{"compound": "Hf5Si4", "space_group": "P41212", "method": "r2SCAN meta-GGA", "energy of formation [eV/atom]": -0.84}
{"compound": "Y4Ir2Zn", "space_group": "R-3m", "method": "r2SCAN meta-GGA", "energy of formation [eV/atom]": -0.70}